Calculated properties

| crystal | symmetry | case | functional | remark | result |
|---|---|---|---|---|---|
| GaAlAs2 (P-4m2) with Te on 3.12% of the As sites (6.8×10²⁰ cm⁻³) | - | ordered alloy, periodic array of neutral dopants, at the undoped r2SCAN lattice, no spin-orbit coupling | LAK on r²SCAN geometries | not checked against measurements | conduction band energy at the Γ point with respect to the CBM in the pristine host 0.143 eV; Γ-valley energy relative to the conduction band edge (doped minus undoped) -0.009 eV; E_C at 0.94 of ΓM minus E_CBM (undoped host) 0.248 eV; change on doping in the energy of the conduction valley at 0.94 of the way from Γ to M relative to the band edge -0.013 eV |
| Bi at the Σ5 (310)/[001] symmetric tilt GB in body-centred cubic Mo | - | Γ = 1/0.78 atoms/nm² | RPBE | only its sign in r2SCAN was checked against measurements | Rice-Wang change in cleavage work per impurity atom (negative when embrittling), impurity left in place on cleavage -3.27 eV |
| amorphous In-Zn oxide (In:Zn = 1:3) | - | O atom (bonded to 3 In and 1 Zn at 2.04 to 2.25 Å), defect-free, quenched sample 6 | r²SCAN with semicore states | such values missed their lab check; a learned potential made the glass | ¹⁷O quadrupolar coupling constant C_Q 2.25 MHz |
| 4H-SiC(000-1), with one H on each top C atom, after replacing 9.2 H per nm² by Cl | - | removal of one surface atom as SiCl4(g), 0.98 nm² cell | rev-vdW-DF2//r²SCAN+rVV10 | not checked against measurements; a rebuilt layer, which a real surface needn't reach; an upper bound; its electronic state is in doubt; on the hexagonally stacked one of this polytype's two terraces | energy cost of removal at the easiest site found, with any ligands abstracted from the surface 6.95 eV |
| beta-Si3N4 | No. 176 | Tc substituting for Si (Tc(Si)), charge 0, spin 1/2, about Cs symmetry, nucleus: Si with 4 N at 1.72 to 1.73 Å, 5.32 Å from the atom with the most spin, mean of 2 alike | r²SCAN on HSE06 geometries | - | N↑ − N↓ in the atom's Voronoi cell 0.001 electrons |
| GaN | - | pair made of Ca substituting for Ga and Mg substituting for Ga (Ca(Ga)–Mg(Ga)), charge 0, spin 1, about C1 symmetry, nucleus: Mg with 4 N at 2.00 to 2.09 Å, part of the defect, 2.09 Å from the atom with the most spin | DD-PBE0 on HSE06 geometries | - | ²⁵Mg quadrupolar coupling constant C_Q 11.0 MHz; N↑ − N↓ in the atom's Voronoi cell 0.001 electrons |
| amorphous Ga2O3 | - | Ga atom (with a share of the trapped electrons; neighbours O at 1.86, 1.88 and 2.12 Å; nearest metal Ga at 2.37 Å; 1.75 Å from the defect) at an O vacancy with one H 3.0 Å away (charge -1; as H on metal; the missing O was bonded to 3 Ga; the metals nearest to the vacant site are Ga at 1.0 Å, Ga at 1.8 Å, Ga at 2.5 Å, Ga at 3.0 Å and Ga at 3.2 Å) | HSE06 on r²SCAN geometries | such values missed their lab check; a learned potential made the glass; metals trap two of the electrons; includes a lasting rearrangement of the glass | ⁷¹Ga NMR quadrupolar coupling parameter C_Q -35.1 MHz; quadrupolar asymmetry 0.88 |
| OH-terminated α-cristobalite SiO2(101) with 4.9 single Si-OH groups per nm² | - | band of the O-H stretch of hydrogen-bonded OH bonded to Si (2 modes per cell) at the reacting site before the step O-Hf(C5H5)(OH)2* + H2O → O-Hf(OH)3* + CpH (earlier: HfCp(NMe2)3 binds at O-H and loses NMe2 as HNMe2, then H2O replaces the grafted group's NMe2 with OH, releasing HNMe2 (twice)), 1.6 nm² surface cell | rev-vdW-DF2 | such values missed their lab check in r2SCAN+rVV10 | intensity-weighted band center in the harmonic approximation 3238 cm^-1 |